{"compound": "Ba2SrSO6", "space_group": "#225", "system": "external pressure of 3 GPa", "method": "PET-MAD-S 1.6 (machine-learned potential)", "cell volume per atom [Å3/atom]": 13}
{"compound": "Ti3In", "space_group": "Fmmm", "method": "r2SCAN+D3(BJ)-ATM", "cell volume per atom [Å3/atom]": 18}
{"compound": "W3MoSe8", "space_group": "#187", "system": "ε_biax = -2.4% in the (0001) plane", "method": "rVV10", "cell volume per atom [Å3/atom]": 21}
{"compound": "In2GaP2Sb", "space_group": "P3m1", "method": "vdW-DF-cx", "cell volume per atom [Å3/atom]": 27}
{"compound": "Ga3Al3TeSe2S3", "space_group": "#157", "system": "ε_biax = +1% in the (0001) plane", "method": "rVV10", "cell volume per atom [Å3/atom]": 25}
{"compound": "LaMnGe", "space_group": "#129", "method": "SevenNet-0 (machine-learned potential)", "cell volume per atom [Å3/atom]": 22}
{"compound": "Zn2SSe", "space_group": "#115", "method": "SCAN", "cell volume per atom [Å3/atom]": 21}
{"compound": "Ru2CuAl3", "space_group": "#10", "method": "MACE-MPA-0 (machine-learned potential)", "cell volume per atom [Å3/atom]": 13}
{"compound": "SrHg2O3", "space_group": "Immm", "method": "r2SCAN meta-GGA", "cell volume per atom [Å3/atom]": 16}
{"compound": "W2VC2Si", "space_group": "#8", "method": "DFT (PBEsol)", "cell volume per atom [Å3/atom]": 11}
{"compound": "Cs2Cd2SSe2", "space_group": "C2/m", "method": "r2SCAN meta-GGA", "cell volume per atom [Å3/atom]": 34}
{"compound": "Ca3La3AsP2S3", "space_group": "#8", "method": "HISS", "cell volume per atom [Å3/atom]": 26}